Within r2SCAN meta-GGA, neutral antisite As on the Ga sublattice (site 1 of 4) in Ga4Al4AsSb7 [P1] (32-atom supercell, referenced to the pure elements) is found to have an E_form of 1.7 eV.
Within DFT-LDA, neutral antisite Sc on the Ag sublattice (next to 6 Ag and 8 Sc) in Sc2Ag3 [I4/mmm] (supercell of 25 atoms, under scandium-rich conditions) (remark: doubtful: it includes the strain energy of another functional's geometry) is found to have an E_form of 0.4 eV.
Within DFT (PBEsol), a neutral Zn vacancy (site 4 of 5) in Zn8S4Se3Te [Pmm2] (32-atom cell, from the pure elements) (remark: doubtful) is found to have an E_form of 3.4 eV.
Within r2SCAN meta-GGA, the neutral P vacancy (site 2 of 3) in GaAl5P3As3 [Pm] (24-atom supercell, referenced to the pure elements) is found to have an E_form of 4.4 eV.